Simulation summary

* Hf2N2S in No. 164, at 6 gigapascals: DFT (PBEsol) lowest optical-branch frequency at the BZ center (negative for an imaginary mode) 123.9 cm^-1, c-axis lattice thermal conductivity at 300 K 12.15 W m⁻¹ K⁻¹
* alpha-GeTe in R3m, -1% biaxial strain in the (0001) plane: DFT (r2SCAN) out-of-plane strain normal to (0001) 1.246 %